## NbSnS₄ (#156), Al_Nb defect, 1 in every 4 substituted
DFT (LDA) results
mean density of states in a window of roughly ±0.4 eV centred on EF: 0.239 states/eV per atom

## Nb3CN2 (P-6m2), Hf substituting for Nb (next to 3 C and 3 N), 1 in 12
DFT-PBE results
mean density of states in a window of roughly ±0.4 eV centred on EF: 0.429 states/eV per atom

## ordered W₀.₅Mo₀.₅N (#31), O_N defect (next to 5 Mo and 1 W), 12.5% O doping
DFT-PBE results
mean density of states in a window of roughly ±0.4 eV centred on EF: 0.454 states/eV per atom

## Th₃Y (#221), Sr_Th defect, 1 in every 24 substituted
DFT-r2SCAN results
mean density of states in a window of roughly ±0.4 eV centred on EF: 1.481 states/eV per atom

## AlTi (#47), Zn_Ti defect (next to 5 Al and 7 Ti), 16.7% Zn doping
DFT (LDA) results
mean density of states in a window of roughly ±0.4 eV centred on EF: 0.841 states/eV per atom

## Ir₃Ag (#221)
DFT-PBE results
mean density of states in a window of roughly ±0.4 eV centred on EF: 1.484 states/eV per atom
unscreened plasma energy averaged over polarisation directions: 6.176 eV
directionally averaged resistivity–mean free path product: 5.066 10⁻¹⁶ Ω m²
mixing energy relative to Ir and Ag in the Fm3̄m structure: 472.0 meV atom⁻¹

## BiSb₃ (#225)
PBE+D3 results
remark: doubtful
mean density of states in a window of roughly ±0.4 eV centred on EF: 0.623 states/eV per atom

## ordered Zr₀.₅Ti₀.₅N (#166), neutral v_N defect, periodic cell with 28 atoms
DFT-PBEsol results
mean density of states in a window of roughly ±0.4 eV centred on EF: 0.391 states/eV per atom

## BiYbSb (#38), Pb_Sb defect (next to 4 Bi, 2 Sb and 6 Yb), 1 in every 12 substituted
DFT-PBEsol results
remark: doubtful
mean density of states in a window of roughly ±0.4 eV centred on EF: 0.367 states/eV per atom

## WTaHf₂C₃ (#160), Nb_Ta defect, 1 in every 4 substituted
DFT-r2SCAN results
mean density of states in a window of roughly ±0.4 eV centred on EF: 0.436 states/eV per atom

## Sn₂Ag (#225), Ga_Sn defect, 1 in every 16 substituted
r²SCAN+D3(BJ)+SOC results
remark: doubtful
mean density of states in a window of roughly ±0.4 eV centred on EF: 0.463 states/eV per atom

## CrB-type ZrSi
DFT-PBE results
mean density of states in a window of roughly ±0.4 eV centred on EF: 0.330 states/eV per atom

## MoNbS₂Se₂ (#187), neutral v_Nb defect, periodic cell with 24 atoms
DFT (LDA) results
mean density of states in a window of roughly ±0.4 eV centred on EF: 0.349 states/eV per atom

## CSi₃ (#115)
DFT-r2SCAN results
mean density of states in a window of roughly ±0.4 eV centred on EF: 0.106 states/eV per atom

## CuMg₆Sb (#38)
r²SCAN+rVV10 results
mean density of states in a window of roughly ±0.4 eV centred on EF: 0.309 states/eV per atom

## NbTa₂C₃ (#12), P_C defect (site 2 of 2), 1 in every 15 substituted
r²SCAN+SOC results
mean density of states in a window of roughly ±0.4 eV centred on EF: 0.329 states/eV per atom